Calculations on V3GeS8 (space group Immm) with DFT-r2SCAN (remark: doubtful: the cell and its end members may not have kept one structure) yield a VS2–GeS2 mixing energy (P42/mnm endmembers as reference) of -49.04 meV/atom.